First-principles data

Compound & System & Theory & Remark & Result \\
\hline
(101) surface of α-cristobalite SiO2 with a single-silanol density of 4.9 nm⁻² & etch step (*O)3Zr(OH) + HF(g) + H2O(g) → (*O)3ZrF + H2O(g) + H2O(g) (HF replacing OH, with H2O as the proton's relay; Zr in place of the reacting Si atom), supercell cross-section 1.63 nm² & rev-vdW-DF2//r2SCAN+rVV10 & r2SCAN+rVV10 missed its lab check on barriers; a barrierless path may exist; a higher saddle may lie on the way; the saddle covers only a later part of the step; the saddle covers only part of the step; the saddle may be that of another motion & reverse barrier (from the adsorbed products) 0.06 eV \\
near-interface Si dangling bond backed by three Si, HfSiO4 on Si(001) & 0.6 Å into the Si from interface 1, the upper (001) face of Si against HfSiO4, total charge 0, reaction: Si• + H2O → Si-OH + H & HSE & one path at one site in one model; the released atom ends up bonded, not free; an end point may not be fully relaxed; more than one step, with one saddle converged; the path dips below its end; the products have a lower arrangement; not checked against measurements & reverse barrier 0.57 eV \\
Si(110) surface with all other surface sites capped by H & reaction GeH3C4H9(g) → GeH2C4H9* + H* (dissociative adsorption) at two bonded surface atoms (bare Si and bare Si), periodic surface cell, 1.25 nm² & HSE06-D3(BJ)//r2SCAN+rVV10 with a ωB97M-V cluster correction & r2SCAN+rVV10 missed its lab check on barriers; other bonds change too; the product isn't quite the equation's & reverse barrier 1.37 eV \\
Si DB with Si_2O backbonding near the HfO2/Si(001) interface & 0.4 Å into the Si from interface 1, the upper (001) face of Si against HfO2, total charge +1, reaction: Si-H + H on an anion → bare Si + H2 & HSE & one path at one site in one model; the end was held apart, and is no minimum; a doubtful saddle; no saddle lies above both ends; more than one step, with one saddle converged; this method missed its lab check & reverse barrier 0.00 eV \\
H-terminated Si0.5Ge0.5(100)-(2×1) with one H per dimer atom & etch step (*Si)SiF3 + HF(g) → *SiH + SiF4(g) (HF breaking the last Si-Si back bond; once the site has reacted with 2 HF), starting coordination of the Si site: 3 F at 1.58, 1.59, 1.59 Å + 1 Si at 2.33 Å, scissile bond 2.33 Å, A_cell = 1.22 nm² & HSE06-D3(BJ)//r2SCAN+rVV10 with a ωB97M-V cluster correction & r2SCAN+rVV10 missed its lab check on barriers; may include the relief of strain in an etched pit; one random arrangement of the alloy & reverse barrier (from the adsorbed products) 3.16 eV \\
fluorine-passivated β-Ga2O3(010) with 11.6 fluorine atoms per nm² & ligand transfer F* + AlCl(CH3)2 → Cl* + AlF(CH3)2, which hands Cl to a top Ga atom (originally bonded to 3 F and 2 O; already with 1 Cl in place of as many F), 1.37 nm^2 surface supercell & RPBE//r2SCAN+rVV10 & r2SCAN+rVV10 missed its lab check on barriers; a higher saddle may lie on the way; other bonds change too; the surface is metastable, as it has a lower form & reverse barrier (from the adsorbed products) 0.65 eV \\
N DB with three Ga back bonds near the Si3N4/GaN interfaces on the polar faces & 0.9 Å into the GaN from interface 2, the N face, (000-1), of GaN against Si3N4, total charge 0, reaction: N• + H2 → N-H + H & HSE & one path at one site in one model; the released atom ends up bonded, not free; an end point may not be fully relaxed; more than one step, with one saddle converged; the path dips below its end; not checked against measurements & reverse barrier 0.96 eV \\
Si dangling bond (Ge, O, Si back bonds) near the interface in HfO2/SiO2/Si0.75Ge0.25(001) strained to match Si & 0.6 Å into the Si0.75Ge0.25 from interface 1, the upper (001) face of Si0.75Ge0.25 against SiO2, total charge -1, reaction: Si-H → H in one of that atom's back bonds & r²SCAN & one path at one site in one model; the end is hardly a minimum; a carrier stays in the bands, so the reacting atoms have another charge; the same calculation in HSE06 missed its lab check & reverse barrier 0.02 eV; reaction energy (final less initial state) 2.13 eV \\